When a K<sub>2</sub>CN<sub>2</sub>(001) slab [C2/m, No. 12] is calculated with r2SCAN+rVV10, the surface energy is 0.34 J/m².

When an Y<sub>2</sub>Ni<sub>4</sub>ZnSi<sub>3</sub>(112) slab [P-4m2, No. 115] (without spin polarization) is calculated with r2SCAN meta-GGA, the surface energy is 1.58 J/m².